L12 Pd3Sn, substitutional rhenium impurity at the palladium site (RePd), 1 out of 24; DFT-LDA (remark: doubtful: the moment doesn't fit the electron count, so bands are partly filled on this k-mesh); total spin magnetic moment of the cell 1.763 μ_B; largest local magnetic moment (spin contribution) 1.005 μ_B
Mg5P8 (space group C2/m), Sc substituting for Mg (site 3 of 3), 1 in 10; r2SCAN meta-GGA; lattice parameter along the a axis 6.442 Å; lattice constant b 11.13 Å; unit-cell edge length c 6.995 Å; mean dopant-site bond length (CN = 6) 2.708 Å; change in cell volume per atom 0.027 %
BaBr3Rb (space group No. 59); vdW-DF3-opt2 (remark: doubtful); harmonic mean of the directional hole effective masses 2.650 m₀
Ga2In2NSb3 (space group No. 5), substitutional sulfur impurity at the nitrogen site (SN), 1 out of 4; r2SCAN meta-GGA; lattice parameter along the a axis 13.06 Å; lattice constant b 6.075 Å; unit-cell edge length c 6.060 Å; mean dopant-site bond length (CN = 2) 2.425 Å; change in cell volume per atom 3.888 %
Ga2SSeTe (space group No. 9); r2SCAN meta-GGA (remark: doubtful); harmonic mean of the directional hole effective masses 0.541 m₀
Cu2PSe4 (space group I-42m); SevenNet-l3i5 (machine-learned potential); E_form -0.13 eV atom⁻¹
Ag2Br6Tc, substitutional zinc impurity at the silver site (ZnAg) in a sheet, 1 out of 8; PET-OMAD-S (machine-learned potential); substitution energy E_sub -1.41 eV
TaW6 (space group No. 139), (100)-oriented surface, d_slab = 6.3 Å; HSE03; electronic DOS in a window of about ±0.2 eV centered on the Fermi energy 0.669 states/eV per atom
AlAsInP (space group No. 31), (100)-oriented surface, d_slab = 4.1 Å; r2SCAN meta-GGA; mean nearest-neighbour distance 2.377 Å; distance between the top and bottom atomic planes of the slab 2.545 Å; separation of the closest pair of atoms 2.319 Å
O6PbRaTe (space group No. 149), (11-20)-oriented surface, d_slab = 5.5 Å; HSE12s; ionization potential (IP) 8.30 eV
HfZrBiSb, (11-20) film, about 10 Å thick, with Pb for the outermost Bi; r2SCAN meta-GGA; vacuum work function 3.99 eV
As2SSc3 (space group No. 71), (010)-oriented surface, d_slab = 5.3 Å; HSE06 hybrid DFT (remark: doubtful); vacuum work function 3.36 eV